Calculated properties

Calculations on CoPd₂Ni₃ (Amm2) (-1.2% biaxial strain in the (001) plane) with GGA-PBE yield an a-axis lattice constant of 3.707 Å, a length of lattice vector b of 3.703 Å, a c-axis length of 10.84 Å, a crystal density of 10.00 g/cm^3, an average nearest-neighbor distance of 2.502 Å and a minimum first-shell coordination distance d_min of Pd of 2.620 Å.

Calculations on Ga4P (P-43m) with rev-vdW-DF2 yield an a-axis lattice constant of 4.693 Å, a crystal density of 4.979 g/cm^3 and an average nearest-neighbor distance of 2.419 Å.